1. tetragonal Al2GaIn3Sb6 (P-4m2), -1% biaxial strain in the (001) plane: MACE-MPA-0 (machine-learned potential) E_strained − E_unstrained 1.132 meV/atom, mean in-plane stress (negative in compression) -0.556 GPa
2. tetragonal ZrSiS (P4/nmm), +1% biaxial strain in the (001) plane: MACE-MPA-0 (machine-learned potential) E_strained − E_unstrained 3.821 meV/atom, mean in-plane stress (negative in compression) 3.588 GPa
3. orthorhombic BN (Fmm2), +1% uniaxial strain along [010]: rev-vdW-DF2 E_strained − E_unstrained 0.015 meV/atom, uniaxial tensile stress (negative in compression) 0.337 GPa
4. orthorhombic TaY3O7 (C2221), +2.25% shear strain between [010] and [001]: PET-MAD-S 1.6 (machine-learned potential) E_strained − E_unstrained 2.079 meV/atom, τ 2.240 GPa
5. Si2N2O (Cmc21), +2% biaxial strain in the (100) plane, other dimensions held: MACE-MPA-0 (machine-learned potential) E_strained − E_unstrained 9.466 meV/atom, mean in-plane stress (negative in compression) 6.223 GPa
6. monoclinic Ti8Si7Ge (P2/m), -2.4% uniaxial strain along [100]: DFT-PBE (remark: doubtful) E_strained − E_unstrained 2.270 meV/atom
7. In3BAs4 (Pm), +4.5% uniaxial strain along [010], other dimensions held: PET-OMat-S (machine-learned potential) E_strained − E_unstrained 12.27 meV/atom, uniaxial tensile stress (negative in compression) 3.378 GPa
8. tetragonal TiHfSr2O6 (I4/m), -1.5% biaxial strain in the (001) plane: DFT-PBEsol E_strained − E_unstrained 6.054 meV/atom, mean in-plane stress (negative in compression) -4.937 GPa
9. β-Si3N4, +3.6% biaxial strain in the (0001) plane: GFN1-xTB (tight binding) E_strained − E_unstrained 35.92 meV/atom, mean in-plane stress (negative in compression) 13.56 GPa
10. rhombohedral Sr3BaF8 (R-3m), +0.5% biaxial strain in the (0001) plane: PET-MAD-S 1.6+D3(BJ) (machine-learned potential) E_strained − E_unstrained 0.316 meV/atom, mean in-plane stress (negative in compression) 0.596 GPa
11. hexagonal HgO, -0.75% uniaxial strain along [1-100]: MACE-MPA-0+D3(BJ) (machine-learned potential) E_strained − E_unstrained 0.141 meV/atom, uniaxial tensile stress (negative in compression) -0.360 GPa
12. wurtzite GaN (P63mc), -2% biaxial strain in the (0001) plane: Stillinger-Weber (force field) E_strained − E_unstrained 12.00 meV/atom, mean in-plane stress (negative in compression) -8.563 GPa
13. rhombohedral SnTiMg2O6 (R3), -1.2% biaxial strain in the (10-10) plane: rigid-ion Morse (force field) E_strained − E_unstrained 2.882 meV/atom, mean in-plane stress (negative in compression) -3.529 GPa
14. trigonal InCu2ScO4 (P-3m1), -1.5% biaxial strain in the (0001) plane: MACE-MPA-0 (machine-learned potential) E_strained − E_unstrained 4.044 meV/atom, mean in-plane stress (negative in compression) -3.247 GPa
15. orthorhombic AlInCdO4 (Imma), -2.4% biaxial strain in the (001) plane: PET-OMat-S (machine-learned potential) E_strained − E_unstrained 7.519 meV/atom, mean in-plane stress (negative in compression) -4.017 GPa
16. rhombohedral Ni3Co (R-3m), -1.5% biaxial strain in the (0001) plane: PET-OMat-S (machine-learned potential) E_strained − E_unstrained 6.950 meV/atom, mean in-plane stress (negative in compression) -7.128 GPa
17. monoclinic PtSn2S5Se (Cm), +1% biaxial strain in the (100) plane: SevenNet-0+D3(BJ) (machine-learned potential) E_strained − E_unstrained 0.926 meV/atom, mean in-plane stress (negative in compression) 0.698 GPa
18. orthorhombic tridymite (SiO2) (C2221), +1% uniaxial strain along [100], other dimensions held: MACE-MPA-0 (machine-learned potential) E_strained − E_unstrained 0.347 meV/atom, uniaxial tensile stress (negative in compression) 0.706 GPa
19. NaMn2InTe4 (I-42m), +3% uniaxial strain along [110]: SevenNet-l3i5+D3(BJ) (machine-learned potential) E_strained − E_unstrained 1.865 meV/atom, uniaxial tensile stress (negative in compression) 0.588 GPa
20. zinc-blende CdS (F-43m), +1% biaxial strain in the (001) plane: Stillinger-Weber (force field) E_strained − E_unstrained 1.814 meV/atom, mean in-plane stress (negative in compression) 1.155 GPa
21. orthorhombic ZrHfN (Cmmm), -0.8% biaxial strain in the (100) plane: MACE-MPA-0 (machine-learned potential) E_strained − E_unstrained 2.309 meV/atom, mean in-plane stress (negative in compression) -2.946 GPa
22. monoclinic HfSSe (Pm), -1.5% biaxial strain in the (001) plane: PBE+D3(BJ) E_strained − E_unstrained 5.303 meV/atom, mean in-plane stress (negative in compression) -2.451 GPa
23. monoclinic AlGa2In3N6 (Cm), +2.4% shear strain between [001] and [010]: GFN1-xTB (tight binding) E_strained − E_unstrained 0.940 meV/atom, τ 0.847 GPa
24. tetragonal Pd3Pt3La2 (P-4m2), -2% biaxial strain in the (100) plane: DFT (LDA) E_strained − E_unstrained 8.866 meV/atom, mean in-plane stress (negative in compression) -4.258 GPa